Al(CH3)3 adsorbed on Mo(110) precovered with 2.9 (CH3)3CN per nm², 1.75 nm² cell | rev-vdW-DF2 (remark: this method missed its lab check on clean surfaces; an adsorbed state may be short-lived; the clean surface's cell may differ in width) | change in adsorption energy from the clean surface (positive if weaker) 1.18 eV